Crystal	Symmetry	Case	Theory	Remark	Result
cubic BP	-	Be-for-B substitution, charge -1, no free-carrier scattering, 1e20 defects/cm³	PBEsol (partly with r2SCAN force constants) + T-matrix and Boltzmann transport	the same calculation in r2SCAN missed its lab check on dopants that give free carriers	mean phonon-defect scattering rate τ⁻¹ at a frequency of 1.5 THz 0.018 ns⁻¹; mean phonon-defect scattering rate τ⁻¹ at a frequency of 2 THz 0.056 ns⁻¹; mean phonon-defect scattering rate τ⁻¹ at a frequency of 3 THz 0.30 ns⁻¹; mean phonon-defect scattering rate τ⁻¹ at a frequency of 4 THz 1.1 ns⁻¹; mean phonon-defect scattering rate τ⁻¹ at a frequency of 6 THz 14 ns⁻¹; mean phonon-defect scattering rate τ⁻¹ at a frequency of 8 THz 54 ns⁻¹
diamond-cubic Ge	Fd-3m	interstitial Al, charge +1, no free-carrier scattering, 1e20 defects/cm³	r2SCAN + T-matrix and Boltzmann transport	this method missed its lab check on dopants that give free carriers	mean phonon-defect scattering rate τ⁻¹ at a frequency of 0.5 THz 0.026 ns⁻¹; mean phonon-defect scattering rate τ⁻¹ at a frequency of 1 THz 0.46 ns⁻¹; mean phonon-defect scattering rate τ⁻¹ at a frequency of 1.5 THz 5.5 ns⁻¹; mean phonon-defect scattering rate τ⁻¹ at a frequency of 2 THz 68 ns⁻¹; mean phonon-defect scattering rate τ⁻¹ at a frequency of 3 THz 42 ns⁻¹; mean phonon-defect scattering rate τ⁻¹ at a frequency of 4 THz 170 ns⁻¹
wurtzite ZnO	-	Ti-for-Zn substitution, charge +2, no free-carrier scattering, 1e20 defects/cm³	HSE06 (partly with r2SCAN force constants) + T-matrix and Boltzmann transport	the same calculation in r2SCAN missed its lab check on dopants that give free carriers; the defect's scattering is probably a little low; the longest shear waves are probably too slow	mean phonon-defect scattering rate τ⁻¹ at a frequency of 0.5 THz 0.026 ns⁻¹; mean phonon-defect scattering rate τ⁻¹ at a frequency of 1 THz 0.27 ns⁻¹
AlSb	F-43m	Ge-for-Sb substitution, charge -1, no free-carrier scattering, 1e20 defects/cm³	r2SCAN + T-matrix and Boltzmann transport	this method missed its lab check on dopants that give free carriers; the defect's scattering is probably a little low	mean phonon-defect scattering rate τ⁻¹ at a frequency of 0.5 THz 0.012 ns⁻¹; mean phonon-defect scattering rate τ⁻¹ at a frequency of 1 THz 0.24 ns⁻¹; mean phonon-defect scattering rate τ⁻¹ at a frequency of 1.5 THz 1.9 ns⁻¹; mean phonon-defect scattering rate τ⁻¹ at a frequency of 2 THz 8.6 ns⁻¹; mean phonon-defect scattering rate τ⁻¹ at a frequency of 3 THz 24 ns⁻¹
4H-SiC	-	Se-for-C substitution, 4H polytype, hexagonal (h) C site, charge +2, no free-carrier scattering, 1e20 defects/cm³	r2SCAN + T-matrix and Boltzmann transport	this method missed its lab check on dopants that give free carriers; the defect's scattering is probably a little low	mean phonon-defect scattering rate τ⁻¹ at a frequency of 2 THz 0.57 ns⁻¹; mean phonon-defect scattering rate τ⁻¹ at a frequency of 3 THz 4.2 ns⁻¹; mean phonon-defect scattering rate τ⁻¹ at a frequency of 4 THz 29 ns⁻¹; mean phonon-defect scattering rate τ⁻¹ at a frequency of 6 THz 300 ns⁻¹; mean phonon-defect scattering rate τ⁻¹ at a frequency of 8 THz 96 ns⁻¹; mean phonon-defect scattering rate τ⁻¹ at a frequency of 12 THz 100 ns⁻¹
ZB InP	-	Mo-for-In substitution, charge +1, 2 unpaired electrons, no free-carrier scattering, 1e20 defects/cm³	PBEsol (partly with r2SCAN force constants) + T-matrix and Boltzmann transport	the same calculation in r2SCAN missed its lab check on dopants that give free carriers; the defect's scattering is probably a little low; leaves out scattering by the defect's spin or reorientation	mean phonon-defect scattering rate τ⁻¹ at a frequency of 0.5 THz 0.020 ns⁻¹; mean phonon-defect scattering rate τ⁻¹ at a frequency of 1 THz 0.94 ns⁻¹; mean phonon-defect scattering rate τ⁻¹ at a frequency of 1.5 THz 15 ns⁻¹; mean phonon-defect scattering rate τ⁻¹ at a frequency of 2 THz 48 ns⁻¹; mean phonon-defect scattering rate τ⁻¹ at a frequency of 3 THz 8.1 ns⁻¹
zinc-blende GaAs	-	vacancy on Ga's site, charge -3, no free-carrier scattering, 1e20 defects/cm³	r2SCAN + T-matrix and Boltzmann transport	this method missed its lab check on dopants that give free carriers; the defect's scattering is probably a little low; the change in the bonds probably reaches beyond the atoms calculated; a lower structure may have been missed; this charge state may not be the stable one	mean phonon-defect scattering rate τ⁻¹ at a frequency of 0.5 THz 0.13 ns⁻¹; mean phonon-defect scattering rate τ⁻¹ at a frequency of 1 THz 2.6 ns⁻¹; mean phonon-defect scattering rate τ⁻¹ at a frequency of 1.5 THz 21 ns⁻¹; mean phonon-defect scattering rate τ⁻¹ at a frequency of 2 THz 61 ns⁻¹; mean phonon-defect scattering rate τ⁻¹ at a frequency of 3 THz 82 ns⁻¹; mean phonon-defect scattering rate τ⁻¹ at a frequency of 4 THz 160 ns⁻¹
GaInZnO4	R3m	Be-for-Ga substitution, ordered model, charge -1, no free-carrier scattering, 1e20 defects/cm³	PBEsol (partly with r2SCAN force constants) + T-matrix and Boltzmann transport	the same calculation in r2SCAN missed its lab check on dopants that give free carriers; the defect's scattering is probably a little low; the real, disordered material conducts heat much less well	mean phonon-defect scattering rate τ⁻¹ at a frequency of 0.5 THz 0.026 ns⁻¹; mean phonon-defect scattering rate τ⁻¹ at a frequency of 1 THz 0.34 ns⁻¹; mean phonon-defect scattering rate τ⁻¹ at a frequency of 1.5 THz 1.9 ns⁻¹; mean phonon-defect scattering rate τ⁻¹ at a frequency of 2 THz 8.2 ns⁻¹; mean phonon-defect scattering rate τ⁻¹ at a frequency of 3 THz 44 ns⁻¹; mean phonon-defect scattering rate τ⁻¹ at a frequency of 4 THz 72 ns⁻¹
alpha-Al2O3	R-3c	Y-for-Al substitution, neutral, 1e20 defects/cm³	HSE06 (partly with r2SCAN force constants) + T-matrix and Boltzmann transport	the same calculation in r2SCAN missed its lab check	mean phonon-defect scattering rate τ⁻¹ at a frequency of 2 THz 1.4 ns⁻¹; mean phonon-defect scattering rate τ⁻¹ at a frequency of 3 THz 19 ns⁻¹; mean phonon-defect scattering rate τ⁻¹ at a frequency of 4 THz 230 ns⁻¹; mean phonon-defect scattering rate τ⁻¹ at a frequency of 6 THz 140 ns⁻¹; mean phonon-defect scattering rate τ⁻¹ at a frequency of 8 THz 120 ns⁻¹; mean phonon-defect scattering rate τ⁻¹ at a frequency of 12 THz 160 ns⁻¹
c-In2O3	-	S-for-O substitution, neutral, 1e20 defects/cm³	r2SCAN + T-matrix and Boltzmann transport	this method missed its lab check	mean phonon-defect scattering rate τ⁻¹ at a frequency of 0.5 THz 0.020 ns⁻¹; mean phonon-defect scattering rate τ⁻¹ at a frequency of 1 THz 0.33 ns⁻¹; mean phonon-defect scattering rate τ⁻¹ at a frequency of 1.5 THz 2.0 ns⁻¹; mean phonon-defect scattering rate τ⁻¹ at a frequency of 2 THz 11 ns⁻¹; mean phonon-defect scattering rate τ⁻¹ at a frequency of 3 THz 51 ns⁻¹; mean phonon-defect scattering rate τ⁻¹ at a frequency of 4 THz 54 ns⁻¹
β-Ga2O3	C2/m	H-for-O substitution, threefold (two tetrahedral Ga neighbors) O site, charge +1, no free-carrier scattering, 1e20 defects/cm³	PBEsol (partly with r2SCAN force constants) + T-matrix and Boltzmann transport	the same calculation in r2SCAN missed its lab check on dopants that give free carriers; the defect's scattering is probably a little low; the longest shear waves are probably too slow	mean phonon-defect scattering rate τ⁻¹ at a frequency of 1 THz 0.21 ns⁻¹
zinc-blende GaP	F-43m	W on Ga's site, charge -1, no free-carrier scattering, 1e20 defects/cm³	PBEsol (partly with r2SCAN force constants) + T-matrix and Boltzmann transport	the same calculation in r2SCAN missed its lab check on dopants that give free carriers; the defect's scattering is probably a little low; from a small supercell, whose images affect the defect strongly	mean phonon-defect scattering rate τ⁻¹ at a frequency of 0.5 THz 0.034 ns⁻¹; mean phonon-defect scattering rate τ⁻¹ at a frequency of 1 THz 0.65 ns⁻¹; mean phonon-defect scattering rate τ⁻¹ at a frequency of 1.5 THz 5.4 ns⁻¹; mean phonon-defect scattering rate τ⁻¹ at a frequency of 2 THz 53 ns⁻¹; mean phonon-defect scattering rate τ⁻¹ at a frequency of 3 THz 55 ns⁻¹